* a-InGaZnO4 at a low density of 5.24 g/cm³, O atom (bonded to 2 Ga and 1 Zn; 2.88 Å from the defect) at an O vacancy holding two H (charge +2; as one H on metal and a hydroxyl; the missing O was bonded to 2 In and 1 Ga; nearest metals Ga at 1.8 Å, In at 2.3 Å, In at 2.4 Å, Ga at 3.2 Å and In at 3.4 Å): HSE06 on r2SCAN geometries (remark: such values missed their lab check; a learned potential made the glass) ¹⁷O quadrupole coupling constant (C_Q) 5.63 MHz